Calculated properties

TiSiS (space group P4/nmm) by r2SCAN, from the elastic constants => longitudinal sound speed of a polycrystal 8.17 km/s, shear sound speed of a polycrystal 4.95 km/s, Debye temperature from the elastic constants 660 K
sillimanite (Al$_{2}$SiO$_{5}$) (space group Pnma) by r2SCAN, from the elastic constants => longitudinal sound speed of a polycrystal 9.61 km/s, shear sound speed of a polycrystal 5.39 km/s, Debye temperature from the elastic constants 812 K [measured: longitudinal speed of sound = 9.652 km/s (sillimanite, single crystal, Voigt average of single-crystal stiffnesses, Brillouin scattering), transverse speed of sound = 5.09 km/s (sillimanite), Debye temperature = 772 K (sillimanite, from elastic constants)]
Na$_{2}$Co$_{5}$O$_{10}$ (space group P$\bar{1}$) by r2SCAN+U+rVV10, from the elastic constants => longitudinal sound speed of a polycrystal 5.77 km/s, shear sound speed of a polycrystal 3.21 km/s, Debye temperature from the elastic constants 417 K
Tl$_{2}$HfO$_{3}$ (space group P2$_{1}$/m) by r2SCAN, from the elastic constants => longitudinal sound speed of a polycrystal 2.32 km/s, shear sound speed of a polycrystal 1.30 km/s, Debye temperature from the elastic constants 148 K
NbCoGe (space group F-43m) by r2SCAN, from the elastic constants => longitudinal sound speed of a polycrystal 6.46 km/s, shear sound speed of a polycrystal 3.65 km/s, Debye temperature from the elastic constants 488 K
Li$_{3}$Y$_{7}$Ge$_{2}$S$_{8}$ (space group P1) by r2SCAN, from the elastic constants => longitudinal sound speed of a polycrystal 5.34 km/s, shear sound speed of a polycrystal 3.19 km/s, Debye temperature from the elastic constants 374 K